Computed values

At the DD-r2SCAN level, the Au(Si)–O(i) center in diamond cubic Si (charge-state-specific ground-state geometry) shows a relaxation volume at charge +1, Fermi level at the top of the valence band of 13.3 Å3, a relaxation volume in charge state +1 with the Fermi level at the conduction band minimum of 10.6 Å3, a lowest (most negative or least positive) strain derivative of the formation energy among defect orientations, (001) biaxial tension, charge state +1, Fermi level at the valence band maximum of -184 meV/%, a biaxial strain coefficient of the defect formation energy ((001) plane, tensile positive), highest value over all orientations, charge state +1, Fermi energy at the valence-band edge of 55 meV/%, a strain derivative of the defect formation energy for uniaxial stress along [110] (tensile strain positive), charge state +1, E_F at the VBM, minimum over defect orientations of -151 meV/% and a formation energy change per unit tensile strain under [110] uniaxial stress, highest value over orientations, q = +1, E_F at the valence band maximum of 72 meV/%.

According to HSE, the Mg(Hf)–Ta(Hf) center in ferroelectric orthorhombic HfO2 (charge-state-specific ground-state geometry) (remark: not checked against measurements) has a relaxation volume at charge -1, Fermi level at the top of the valence band of -1.7 Å3, a relaxation volume in charge state -1 with the Fermi level at the conduction band minimum of -3.1 Å3, a strain derivative of the defect formation energy, dE_f/dε, for biaxial tension in the (001) plane, q = -1, E_F at the VBM of 52 meV/% and a first derivative of the defect formation energy with respect to tensile strain, [100] uniaxial stress, q = -1, Fermi level pinned at the top of the valence band of 28 meV/%.